transition-state theory on HSE06-D3(BJ)//r2SCAN+rVV10 with a ωB97M-V cluster correction predicts that the reaction O-Ta(NMe2)4* → O-Ta(NMe2)2(NMeCH2)* + HNMe2 (hydrogen transfer between ligands; following O-H* + Ta(NMe2)5 → O-Ta(NMe2)4* + HNMe2; the grafted Ta is bonded to one O of the surface) on hydroxylated α-cristobalite SiO2(101) (single silanols, 4.9 OH/nm²) (calculated in a cell of 1.63 square nanometers) (remark: not checked against measurements; a lower path may exist) has a decadic logarithm of the unimolecular rate constant in s⁻¹ for barrier crossing at 100 °C of -7.6, a decadic logarithm of the unimolecular rate constant in s⁻¹ for barrier crossing at 200 °C of -3.2, a decadic logarithm of the unimolecular rate constant in s⁻¹ for barrier crossing at 300 °C of -0.4 and a decadic logarithm of the unimolecular rate constant in s⁻¹ for barrier crossing at 400 °C of 1.6. transition-state theory on rev-vdW-DF2//r2SCAN+rVV10 predicts that the ligand transfer F* + SiCl(CH3)3 → Cl* + SiF(CH3)3, which hands Cl to a top Al atom (originally bonded to 3 O and 3 F) on fluorinated alpha-Al2O3(0001), 15.3 F/nm² (simulation cell with a 1.37 nm² cross-section parallel to the surface) (remark: r2SCAN+rVV10 missed its lab check on barriers; a lower path may exist; a surface atom is also pulled from its site) has a common logarithm of the elementary-step rate constant in s⁻¹ at 150 °C, referenced to the adsorbed state of -15.7, a common logarithm of the elementary-step rate constant in s⁻¹ at 250 °C, referenced to the adsorbed state of -10.1 and a common logarithm of the elementary-step rate constant in s⁻¹ at 350 °C, referenced to the adsorbed state of -6.3. transition-state theory on ωB97M-V//r2SCAN+rVV10 gives the reaction Ge-H* + ZnEt2 → Ge-Et* + ZnHEt (ligand's swap with surface hydrogen) on Ge(100)-(2×1), with one H on each dimer atom (1.28 nm² cell) (remark: not checked against measurements) a log k (base 10, s⁻¹) referenced to the adsorbed state, T = 100 °C of -10.2, a log k (base 10, s⁻¹) referenced to the adsorbed state, T = 200 °C of -5.5, a log k (base 10, s⁻¹) referenced to the adsorbed state, T = 300 °C of -2.5 and a log k (base 10, s⁻¹) referenced to the adsorbed state, T = 400 °C of -0.3. transition-state theory on r2SCAN+rVV10 gives the reaction Si-H* + VO(OiPr)3 → Si-VO(OiPr)2* + iPrOH (ligand exchange on a hydrogen-ended surface) on Si(100)-(2×1), with one H on each dimer atom (1.18 nm² cell) (remark: not checked against measurements; crowded by its periodic images) a log k (base 10, s⁻¹) referenced to the adsorbed state, T = 100 °C of -7.6, a log k (base 10, s⁻¹) referenced to the adsorbed state, T = 200 °C of -3.3, a log k (base 10, s⁻¹) referenced to the adsorbed state, T = 300 °C of -0.5 and a log k (base 10, s⁻¹) referenced to the adsorbed state, T = 400 °C of 1.5. transition-state theory on r2SCAN+rVV10 gives the reaction N-H* + ZnEt2 → N-ZnEt* + C2H6 (first ligand exchange) on aminated monoclinic HfO2(001), with 3.8 bridging NH2 and 3.8 bridging OH per nm² (1.06 nm² cell) (remark: this method missed its lab check on barriers) a decadic logarithm of the unimolecular rate constant (s⁻¹) for reaction of the adsorbed complex at 400 °C of 3.7.